Simulation summary

freestanding Hf0.5Zr0.5O2 membrane with (110) faces and 4 cation layers, derived from the tetragonal P42/nmc polymorph, indexed on a 3.6 × 3.6 × 5.2 Å cell, Hf and Zr in alternate planes, with 2 H2O taken up on each face per 26 Å² cell / LDA on r2SCAN+rVV10 geometries (remark: the same calculation in r2SCAN+rVV10 missed its lab check; the bare film was held to its symmetry) / integral adsorption energy per H2O, starting from the uncovered film (negative for exothermic uptake): -2.487 eV
C–F bond scission of adsorbed CF to C* and F* on Ir(111) / r2SCAN+rVV10//rev-vdW-DF2 (remark: not checked against measurements) / energy of reaction with all species adsorbed separately: 0.49 eV
[Ni(HO2)(OH)(H2O)4] dissolved in water, octahedral, triplet, ligand bound by 1 O, protonated at O; ligand, in any protonation state: peroxide / ωB97M-V/SMD//B3LYP-D4 with no outer waters / Ni–O(ligand) Wiberg bond index: 0.26 / Ni–OH Wiberg bond index: 0.25 / WBI_min(Ni–OH2): 0.13 / maximum nickel–water bond order (Wiberg): 0.14
gas-phase dissociation CoCp(CO)(PH3) → CoCp(CO) + PH3 / B2GP-PLYP-D3(BJ)//ωB97X-D3(BJ) (remark: not checked against measurements; the double hybrid and the other functionals disagree) / bond dissociation energy D_0: 2.07 eV
clean monoclinic HfO2(-111) substrate after ZrCl4 adsorption, coverage 0.76 per nm², intact / r2SCAN+rVV10 (remark: partly dissociated, with a bond stretched by over 18%) / net Bader charge of the adsorbate: -0.22 e / vacuum-level change caused by the adsorbate: 0.79 eV
amorphous oxide of Ga and Zn in the atomic ratio 1:1, Ga atom (bonded to 4 O; 3.72 Å from the defect) at an O vacancy holding one H (charge +1; as H on metal; the missing O was bonded to 2 Ga and 1 Zn; nearest metals Zn at 1.9 Å, Ga at 2.1 Å, Ga at 2.2 Å, Ga at 3.2 Å and Zn at 3.2 Å) / LAK on r2SCAN geometries (remark: such values missed their lab check; a learned potential made the glass) / gallium-71 quadrupolar coupling C_Q: 14.8 MHz
HfO2 on In-terminated InAs(001), mean line of the regular As atoms inside the InAs in a stack / PBEsol ΔSCF on HSE06 geometries (remark: one small model of the interface) / As 3d binding energy measured from the InAs valence-band maximum minus that of gaseous AsH3 measured from the vacuum level: -8.17 eV
free-standing ZrO2 slab (parent phase: polar orthorhombic Pca21, orientation: (111), cation layers: 5), polar axis c, with 3 H2O taken up on each face per 46 Å² cell / r2SCAN+rVV10 (remark: not checked against measurements; includes the effect of the field from its faces' net charge) / surface excess energy per unit area relative to the parent crystal and gaseous H2O at 0 K, averaged over both sides: 0.123 J/m² / E − E_ref (ref.: bulk monoclinic P21/c with isolated H2O at 0 K): 69.9 meV per cation
(01-12) InF3 surface, reaction In* + TMEDA(g) → In(TMEDA)* (TMEDA = tetramethylethylenediamine) at a top In atom (originally bonded to 6 F), 1.17 nm² cell / ωB97M-V//r2SCAN+rVV10 (remark: not checked against measurements) / reaction energy of the ligand's uptake: -2.24 eV
Co at the Rh(111)/β-Si3N4(0001) coincidence interface, substituting for Rh 3.3 Å from the interface plane, one solute atom per 1.56 nm², matched at 25:3 surface cells, rotated by 30°, Si3N4 strained by 2% and 2% / r²SCAN (remark: not checked against measurements; an idealized interface, with no sites tried inside the Si3N4) / segregation energy ΔE_seg from a bulk Rh substitutional site (negative if bound): -0.19 eV
SiH3Cl(a) → SiH3(a) + Cl(a) on the Cu(111) facet / optB88-vdW//rev-vdW-DF2 (remark: the same calculation in rev-vdW-DF2 missed its lab check) / transition-state energy relative to the adsorbed reactant: 0.32 eV / transition-state level on the energy profile, with the gas-phase reactant as zero: 0.05 eV
surface-bound PtI on PtSi (011) in the b < a < c axis setting, Si-terminated / rev-vdW-DF2 / smallest bond length between Pt of the adsorbate and Si of the surface: 2.30 Å / shortest Pt-Pt bond length at the adsorbate/surface interface: 2.85 Å / Pt–I bond length in the adsorbate: 2.53 Å
amorphous SiO2 surface with F at an areal density of 4.1 atoms/nm², O atom (in C2H4O; bonded to C, and to Si of the surface) of reacted MeCHO (inserted into a surface Si-O bond), coverage 0.69 per nm² / r2SCAN on r2SCAN+rVV10 geometries (remark: one small patch, and a learned potential made the glass; the surface is metastable, as it has a lower form; other products may be lower) / O Bader charge (ground state): -1.41 e / net Bader charge of the core-ionized oxygen atom, core-hole charge included: -0.79 e / change in adsorbate Bader electron population from the ground state to the core-hole state (overestimates electron transfer): 0.26
adsorbate-free CoSi2(111) cut to expose an intact Si-Co-Si sandwich layer, C atom (bonded to 3 H and N; one of 4 alike) of intact adsorbed SiH2(NMe2)2, coverage 0.91 per nm² / PBEsol ΔSCF on r2SCAN+rVV10 geometries (remark: its lab check passed, but had no case like this; partly dissociated, with a bond stretched by over 18%) / C 1s core-level binding energy relative to EF (calibrated against one experimental peak): 285.26 eV
amorphous multicomponent oxide with In, Ga and Zn cations in a mole ratio of 5:1:3, Ga atom (bonded to 4 O at 1.82 to 1.86 Å), defect-free, quenched sample 3 / LAK on r2SCAN geometries (remark: such values missed their lab check; a learned potential made the glass) / gallium-71 quadrupolar coupling C_Q: -11.2 MHz
Al3Li in Pm-3m, N interstitial defect / r2SCAN + defect scattering theory (remark: not checked against measurements) / Δρ0/c in the dilute limit: 9.45 μΩ cm per at.%